crystal & space group & case & functional & distance from the Bi atom to its nearest neighbour, Te (charge -1) [Å] & displacement of the Bi atom from the lattice site (charge -1) [Å] \\
\hline
Mg3CdTe4 & P-43m & Bi on Cd's site, an ordered alloy & r²SCAN+rVV10 & 3.02 & 1.12 \\